Calculated properties

TiN(111), with a full layer of O in the places of the next N, and H on one O in three, carrying the product of O-H* + Ru(dmbd)(CO)3 → O-Ru(CO)3(dmbd·H)*, reaction Ru(CO)3(dmbd·H)* + H2 → RuH(CO)3* + dmbd·H2, 0.93 nm² cell / r2SCAN+rVV10 (remark: the reference surface relaxed to a lower form) / H–C separation at the saddle point for the bond that forms 1.58 Å / Ru–H separation at the saddle point for the bond that forms 1.73 Å / H-H separation in the transition state, bond broken in the reaction 1.01 Å / lower bound on the imaginary frequency of the transition state 846 cm⁻¹